First-principles data

| Crystal | Symmetry | Case | Theory | Result |
|---|---|---|---|---|
| HfZr2CN2 | P-3m1 | (10-10) surface, 8.4 Å film | GGA-PBEsol | mean nearest-neighbor separation 2.137 Å; vertical distance between the film's topmost and bottommost nuclei 7.105 Å; minimum atomic pair distance r_min 2.018 Å |
| CuAl | P4/mmm, tetragonal | (1 1 0) face, slab thickness = 10.3 Å | GGA-PBE | mean nearest-neighbor separation 2.597 Å; vertical distance between the film's topmost and bottommost nuclei 8.180 Å; minimum atomic pair distance r_min 2.549 Å |
| chalcopyrite copper gallium selenide | - | (1 1 0) face, slab thickness = 7.8 Å | LDA | mean nearest-neighbor separation 2.332 Å; vertical distance between the film's topmost and bottommost nuclei 6.561 Å; minimum atomic pair distance r_min 2.281 Å |
| HfZrSe2Te2 | Pm, monoclinic | two-dimensional structure, number of layers: 1 | PBE+D3(BJ) | mean nearest-neighbor separation 2.737 Å; out-of-plane distance between the outermost atoms 3.392 Å; unit-cell edge length a 3.821 Å; cell parameter along the b axis 6.608 Å |
| NbSe2Br2 | P-1, triclinic | two-dimensional structure, number of layers: 1 | PBE+D3(BJ) | mean nearest-neighbor separation 2.544 Å; out-of-plane distance between the outermost atoms 4.373 Å; unit-cell edge length a 6.617 Å; cell parameter along the b axis 11.65 Å |
| niobium(IV) carbide (NbC) | F-43m, cubic | (1 1 0) face, slab thickness = 6.8 Å | GGA-PBEsol | mean nearest-neighbor separation 2.022 Å; vertical distance between the film's topmost and bottommost nuclei 5.119 Å; minimum atomic pair distance r_min 2.009 Å |
| corundum-type Ti2O3 | R-3c | (10-11) surface, 6.3 Å film | GGA-PBEsol | mean nearest-neighbor separation 1.892 Å; vertical distance between the film's topmost and bottommost nuclei 5.732 Å; minimum atomic pair distance r_min 1.828 Å |
| PbO-type iron monotelluride | - | two-dimensional structure, number of layers: 4 | PBE+D3(BJ) | mean nearest-neighbor separation 2.558 Å; out-of-plane distance between the outermost atoms 22.52 Å; average spacing between neighboring layers 6.280 Å |